Calculated properties

When the reaction HfCl4 → HfCl3* + Cl* at a full inhibitor layer of 1,3-dimethylimidazol-2-ylidene (bound by IMe + H* → C5H9N2*; 0.8 per nm²) on a-HfO<sub>2</sub> with a surface OH coverage of 6.7 per nm² (1.19 nm² cell, gas at 10 Pa) is calculated with transition-state theory on HSE06-D3(BJ)//r2SCAN+rVV10 (remark: not checked against measurements; from a constrained structure, not a true saddle; in the adsorbed product the ligand only bridges to the surface; no saddle was found; one patch of a glass that a learned potential made; the product can fall back, so it assumes a further step that takes 1 s; with estimated vibrations), the log10 of the site-normalised net rate (s⁻¹) at 150 °C, parallel reactions not considered is -3.6, the log10 of the site-normalised net rate (s⁻¹) at 250 °C, parallel reactions not considered is -2.7 and the log10 of the site-normalised net rate (s⁻¹) at 350 °C, parallel reactions not considered is -2.1.
We ran transition-state theory on ωB97M-V//r2SCAN+rVV10 on the reaction PhPO3H2 → C6H6O3P* + H* (by O-H scission, opening one of the surface's Si-O bonds; PhPO3H2 = phenylphosphonic acid) on methylated amorphous SiO2 (a model of SiOCH), with 2.8 Si-CH3 and 1.4 OH per nm² (1.45 nm² cell, gas at 10 Pa) (remark: r2SCAN+rVV10 missed its lab check on sticking probabilities; a lower path may exist; one patch of a glass that a learned potential made; the product can fall back, so it assumes a further step that takes 1 s; the slab may have a lower form; with estimated vibrations) and found that its log10 of the site-normalised net rate (s⁻¹) at 150 °C, parallel reactions not considered is -10.4, its log10 of the site-normalised net rate (s⁻¹) at 250 °C, parallel reactions not considered is -10.3, its log10 of the site-normalised net rate (s⁻¹) at 350 °C, parallel reactions not considered is -11.2 and its log10 of the site-normalised net rate (s⁻¹) at 450 °C, parallel reactions not considered is -11.8.
When the reaction [C2H5S]* + Mo(CO)6 → [C2H5S]Mo(CO)5* + CO at a full inhibitor layer of diethyl sulfide (bound by Et2S → C2H5S* + C2H5*; 2.2 per nm²), less one molecule per cell, on clean (100) surface of TiN (1.78 nm² cell, gas at 10 Pa) is calculated with transition-state theory on rev-vdW-DF2//r2SCAN+rVV10 (remark: not checked against measurements; an unconfirmed saddle; with estimated vibrations), the log10 of the site-normalised net rate (s⁻¹) at 150 °C, parallel reactions not considered is -4.7, the log10 of the site-normalised net rate (s⁻¹) at 250 °C, parallel reactions not considered is -4.2 and the log10 of the site-normalised net rate (s⁻¹) at 350 °C, parallel reactions not considered is -3.8.
When the reaction [C4H9N]H* + Ru(EtCp)2 → [C4H9N]Ru(EtCp)* + EtCpH (Ru(EtCp)2 = bis(ethylcyclopentadienyl)ruthenium) at a full inhibitor layer of butylamine (bound by BuNH2 → C4H10N* + ½ H2; 2.5 per nm²) on bare Ru(0001) (1.57 nm² cell, gas at 10 Pa) is calculated with transition-state theory on optB88-vdW//r2SCAN+rVV10 (remark: not checked against measurements; an unconfirmed saddle; the separated products may be too high; with estimated vibrations), the log10 of the site-normalised net rate (s⁻¹) at 150 °C, parallel reactions not considered is -20.2, the log10 of the site-normalised net rate (s⁻¹) at 250 °C, parallel reactions not considered is -15.7 and the log10 of the site-normalised net rate (s⁻¹) at 350 °C, parallel reactions not considered is -13.0.
When the reaction MoCl5 → MoCl4* + Cl* at a full inhibitor layer of (dimethylamino)dimethyl(3,3,3-trifluoropropyl)silane (bound by SiMe2(C2H4CF3)(NMe2) → SiC6H13NF3* + CH3*; 1.3 per nm²), less one molecule per cell, on bare W(110) (1.48 nm² cell, gas at 10 Pa) is calculated with transition-state theory on optB88-vdW//r2SCAN+rVV10 (remark: not checked against measurements; a higher saddle may lie on the way; an unconfirmed saddle; other bonds change too; with estimated vibrations), the log10 of the site-normalised net rate (s⁻¹) at 250 °C, parallel reactions not considered is 4.1, the log10 of the site-normalised net rate (s⁻¹) at 400 °C, parallel reactions not considered is 4.1 and the log10 of the site-normalised net rate (s⁻¹) at 550 °C, parallel reactions not considered is 4.0.